Calculated properties

We ran PBEsol on CrAu8 (space group I4/mmm) and found that its average volume per atom is 16.7 Å³/atom. When Pb5HgS3Te3 (space group P3m1) is calculated with evGW0@r2SCAN, the calculated min. direct gap is 1.047 eV and the median energy of optical excitations is 2.622 eV. When VMo2S4 (space group C2/m) is calculated with RPA@PBEsol (remark: doubtful: it includes the strain energy of another functional's geometry), the formation enthalpy is -0.94 eV atom⁻¹. When MnIr3Al2 (space group P4/mmm) is calculated with PBEsol (remark: not the ground state), the magnetic moment per atom is 0.70 Bohr magnetons per atom.